DFT results

[HSE06] tetragonal Au2Sr4BaO8 (I4/mmm), V_Au (remark: further charges may be stable): trap level Et − Ev (2+/+) = 1.15 eV, trap depth Ec − Et (2+/+) = 1.87 eV, trap level Et − Ev (+/-) = 1.25 eV, trap depth Ec − Et (+/-) = 1.77 eV
[r²SCAN+rVV10] trigonal Au2CaSrSb2 (P-3m1), 197Au Mössbauer spectroscopy: Au quadrupole splitting = 4.02 mm/s, electric field gradient Vzz at Au = 37.9 ×10²¹ V/m², ηQ(Au) = 0.00
[r²SCAN + SOC] alpha-MnSe (Fm-3m): orbital moment μL of Mn with magnetisation parallel to [1 1 −1] = 0.013 Bohr magnetons, orbital moment μL of Mn with magnetisation parallel to [1 −1 0] = 0.013 Bohr magnetons
[r2SCAN] Ti3NbIn2N2 (P3m1): second-order elastic constant C11 = 278 GPa, second-order elastic constant C12 = 85.5 GPa, second-order elastic constant C13 = 104 GPa, second-order elastic constant C33 = 281 GPa, second-order elastic constant C44 = 103 GPa, second-order elastic constant C14 = -0.9 GPa
[r²SCAN + SOC] monoclinic CuPt2Pd8 (C2/m): platinum orbital moment m_orb for the [−0.32 0 1] spin direction = 0.131 Bohr magnetons, Pt orbital moment for magnetization along the b axis = 0.114 Bohr magnetons
[r²SCAN+rVV10] monoclinic Os2La10Cs2Br17 (C2/m): mean atomic volume = 36.5 Å³ per atom
[r²SCAN with HSE06 band edges] α-V2Zn2O7, Mn_Zn, under the most favorable growth conditions for the defect: formation energy in the 0 charge state with the Fermi level at the valence band maximum = 0.01 eV
[r²SCAN+rVV10] K2Sm2NpSe6 (C2/m) (remark: 4f levels left out): DFT+SOC formation energy = -1.907 eV per atom
[r²SCAN + SOC] monoclinic RhSi3P3 (P21): ratio of electrical conductivity to relaxation time along the highest-conductivity axis at 600 K without doping = 3.2e-05 ×10¹⁸ per Ω m s, electrical conductivity divided by relaxation time (undoped, second-best conducting axis, 600 K) = 1.2e-05 ×10¹⁸ per Ω m s, undoped σ/τ along the least conducting axis at 600 K = 5.7e-06 ×10¹⁸ per Ω m s
[r²SCAN+rVV10] NbP(001)/NdSe(100) interface (remark: the work of separation and contact potential missed their lab checks): interfacial work of separation = 1.56 J m⁻², ΔΦ (NbP relative to NdSe) = 2.06 eV
[r2SCAN] Sr2AlNbO6 (Fm-3m), at 600 K: median free path ℓ of the phonons that carry heat = 1.9 nm, median phonon group velocity (heat-carrying modes) = 3.5 km/s, median τ of heat-carrying phonons = 0.52 ps
[r²SCAN + SOC] tetragonal Al4Rh5Fe (P4/mmm): Fe orbital moment for magnetization along the c axis = 0.050 Bohr magnetons, orbital moment of Fe for a-axis magnetisation = 0.052 Bohr magnetons